formula  system  theory  remark  result
clean TiN (100) facet  reaction [CH3O3S]* + MoCl5 → Cl* + [CH3O3S]MoCl4* at a full inhibitor layer of methanesulfonic acid (bound by MeSO3H → CH3SO3* + ½ H2; 5.6 per nm²), 1.78 nm² surface unit cell  optB88-vdW//r2SCAN+rVV10  not checked against measurements; from a constrained structure, not a true saddle; the adsorbed precursor is ionized, so this holds only at about one per cell  activation barrier (from the adsorbed state) 4.64 eV
amorphous HfO2 with 6.7 OH/nm²  reaction O-H* + HfCp(NMe2)3 → O-Hf(C5H5)(NMe2)2* + HNMe2 (HfCp(NMe2)3 = (cyclopentadienyl)tris(dimethylamido)hafnium) at a full inhibitor layer of 1-octanethiol (bound by OctSH + OH* → C8H17S* + H2O; 4.2 per nm²), less one molecule per cell,, 1.19 nm² surface unit cell  ωB97M-V//r2SCAN+rVV10  not checked against measurements; a surface atom is drawn up, over an unknown barrier; one patch of a glass that a learned potential made; the top may be a constrained point on the way into the layer  transition-state energy (relative to the separated reactants) 1.09 eV; shift of the transition-state energy by the inhibitor (inhibited less uninhibited surface, each at its best site) 2.90 eV
amorphous SiO2 with 4.1 OH/nm²  H2 adsorbed on a full inhibitor layer of dichlorodimethylsilane (bound by SiMe2Cl2 + H* → SiC2H6Cl* + HCl; 2.8 per nm²), 1.45 nm² supercell, gas pressure 10 Pa  transition-state theory on rev-vdW-DF2//r2SCAN+rVV10  r2SCAN+rVV10 missed its lab check on layers' densities and losses; one patch of a glass that a learned potential made; the slab has a lower form  log10 of the equilibrium fractional coverage by the intact molecule, ignoring reactions (250 °C) -7.6
clean W(110)  reaction C3H7O* + H2O → iPrOH + OH* at a full inhibitor layer of isopropanol (bound by iPrOH → C3H7O* + ½ H2; 4.0 per nm²), 1.48 nm² surface unit cell  rev-vdW-DF2//r2SCAN+rVV10  r2SCAN+rVV10 missed its lab check on layers' densities and losses  reaction energy (from the separated reactants to the adsorbed products) -0.31 eV; reaction energy (from the separated reactants to the separated products) 0.62 eV; reaction energy (from the separated reactants to the separated products, with the surface annealed) 0.35 eV; desorption energy of the gaseous product 0.93 eV
clean Cu(111)  reaction Ru(tmm)(CO)3 → Ru(tmm)(CO)2* + CO* (Ru(tmm)(CO)3 = tricarbonyl(trimethylenemethane)ruthenium) at a full inhibitor layer of p-toluidine (bound by toluidine → C7H8N* + ½ H2; 4.0 per nm²), 1.48 nm² surface unit cell  r2SCAN+rVV10  a surface atom is drawn up, over an unknown barrier; an unconfirmed saddle; the inhibitors move aside, over an unknown barrier  Bader charge of the reacting Ru atom at the transition state 0.80 e; Bader charge of the reacting C atom at the transition state 0.76 e
Ru(0001), with a full layer of H in fcc hollows  reaction Ru(tmm)(CO)3 → Ru(tmm)(CO)2* + CO* (Ru(tmm)(CO)3 = tricarbonyl(trimethylenemethane)ruthenium), 1.01 nm² cell  optB88-vdW//r2SCAN+rVV10  r2SCAN+rVV10 missed its lab check on barriers  activation barrier (from the adsorbed state) 1.35 eV; transition-state energy (relative to the separated reactants) 0.78 eV
Si(100)(2×1) saturated with one OH/H pair per dimer (all OH on one side of the row)  reaction O-[C3H9Si]* + Hf(NMe2)4 → O-Hf(NMe2)3* + [C3H9Si]NMe2 (Hf(NMe2)4 = tetrakis(dimethylamido)hafnium) at a full inhibitor layer of (dimethylamino)trimethylsilane (bound by SiMe3(NMe2) + H* → SiC3H9* + C2H7N; 3.4 per nm²), less one molecule per cell,, 1.18 nm² surface unit cell  r2SCAN+rVV10  not checked against measurements  reaction energy (from the separated reactants to the adsorbed products) 0.20 eV